Computed values

the Pu-Al compound PuAl3 (space group R-3m, No. 166) was studied in r2SCAN (remark: not the ground state), where its near-Fermi-level density of states (DOS, window half-width ≈ 0.4 eV) equals 0.783 states/eV per atom, its degree of spin polarisation around E_F equals 49.74 % and its largest single-site spin moment (m_max) equals 4.797 μ_B.
The (11-20) surface of V2ZnN (space group R-3m) (5.7 Å film) was studied in HSE06, where its theoretical bandgap equals 0.00 eV.
Within r2SCAN, the V-Al compound V2Al3 (space group C2/m, No. 12) is found to have an a-axis length of 9.146 angstrom, a b lattice parameter of 3.379 angstrom and a lattice constant c of 6.425 angstrom.
Within r2SCAN, a neutral Al vacancy (14-fold site) in Rh2NiAl3 (space group P4/mmm) (24-atom cell) is found to have a near-Fermi-level density of states (DOS, window half-width ≈ 0.4 eV) of 0.307 states/eV per atom.
Within r2SCAN, the (110) face of Ca-Y-Pt compound CaYPt2 (space group P4/mmm, No. 123) (9.8 Å film) is found to have a mean nearest-neighbour distance of 2.869 angstrom, a slab thickness between the outermost nuclei of 7.562 angstrom and a shortest nearest-neighbor distance of 2.799 angstrom.
Within PBEsol+D3, barium calcium aluminum phosphide (Ba2CaAl2P4) (space group C2/m, No. 12) is found to have an average electron effective mass of 0.30 m0.
A 2D sheet of indium bromide (InBr3) (space group C2/m, No. 12) (3 layers) was studied in PBEsol+D3(BJ), where its EA equals 4.53 eV.
Within r2SCAN, a neutral Li-on-Ca antisite defect in lithium calcium chloride (LiCaCl3) (space group R3c, No. 161) (40-atom cell) is found to have a total magnetic moment per cell of 0.949 μ_B and a largest single-site spin moment (m_max) of 0.098 μ_B.
Within optB88-vdW, Ta2NbRu3GeSi2 (space group Amm2, No. 38) (remark: doubtful: it includes the strain energy of another functional's geometry) is found to have a mixing enthalpy with respect to P-62m Ta3Ru3GeSi2 and P-62m Nb3Ru3GeSi2 of -1.329 meV per atom.
Ag at the Ti position in orthorhombic LaTiO3 (1 in 8) was studied in PBEsol, where its near-Fermi-level density of states (DOS, window half-width ≈ 0.4 eV) equals 0.406 states/eV per atom.
The (110) face of cesium vanadium selenide (CsVSe3) (space group C2221, No. 20) (6.5 Å film) was studied in HISS (remark: doubtful: it includes the strain energy of another functional's geometry), where its E_surf equals 0.11 J/m2.
indium aluminum oxide (InAlO3) (space group R3c, No. 161) was studied in GW (G0W0 from r2SCAN), where its theoretical bandgap equals 4.47 eV.